First-principles data

W diffusion in bulk fcc Rh | RPBE (remark: the same calculation in r2SCAN missed its lab check) | energy of the substitutional W above the most stable state of W there: 0.00 eV | energy of the pair of substitutional W and a vacancy on Rh sites above the most stable state of W there: 1.62 eV
W diffusion along the Σ13 (31-40)[0001] symmetric tilt grain boundary in hcp Ru | RPBE (remark: the same calculation in r2SCAN missed its lab check) | energy of the substitutional W above the most stable state of W there: 0.00 eV | energy of the pair of substitutional W and a vacancy on Ru sites above the most stable state of W there: 1.33 eV | energy of the W interstitial or interstitialcy above the most stable state of W there: 2.19 eV